Computed values

| Crystal | Space group | Method | Result |
|---|---|---|---|
| La6PdGa2 | P-62m, #189 | r²SCAN | average Bader charge of La 0.92 e; average Bader charge of Pd -1.96 e; average Bader charge of Ga -1.77 e |
| Mn7Sn(PO4)12 | P1, #1 | r²SCAN+U | average Bader charge of Mn 2.17 e; average Bader charge of Sn 2.77 e; average Bader charge of P 3.90 e; average Bader charge of O -1.35 e |
| Ca3CuSi3 | C2/m, #12 | r²SCAN | average Bader charge of Ca 1.35 e; average Bader charge of Cu -0.44 e; average Bader charge of Si -1.20 e |
| La3AcRu | C2/m | r²SCAN | average Bader charge of La 0.55 e; average Bader charge of Ac 0.38 e; average Bader charge of Ru -2.03 e |
| C18H17ClN2O2 | P-1, #2 | r²SCAN+rVV10 | average Bader charge of C 0.18 e; average Bader charge of H 0.06 e; average Bader charge of O -1.02 e; average Bader charge of N -0.96 e; average Bader charge of Cl -0.26 e |
| RuS2 | Pnnm, #58 | r²SCAN | average Bader charge of Ru 0.68 e; average Bader charge of S -0.34 e |
| In2Sn | I4/mmm, #139 | r²SCAN | average Bader charge of In 0.05 e; average Bader charge of Sn -0.09 e |
| MgTiCoNi | F-43m, #216 | r²SCAN | average Bader charge of Mg 1.57 e; average Bader charge of Ti 1.29 e; average Bader charge of Co -1.31 e; average Bader charge of Ni -1.55 e |
| ScGaAl | Pnma, #62 | r²SCAN | average Bader charge of Sc 1.44 e; average Bader charge of Ga -2.24 e; average Bader charge of Al 0.80 e |
| MgSc4Se5 | I4/m | r²SCAN | average Bader charge of Mg 1.69 e; average Bader charge of Sc 1.58 e; average Bader charge of Se -1.60 e |
| Y2AuSi3 | Fmmm, #69 | r²SCAN | average Bader charge of Y 1.69 e; average Bader charge of Au -1.88 e; average Bader charge of Si -0.50 e |
| Zr4SnC2Bi | P-6m2, #187 | r²SCAN | average Bader charge of Zr 1.60 e; average Bader charge of Sn -1.01 e; average Bader charge of C -2.23 e; average Bader charge of Bi -0.93 e |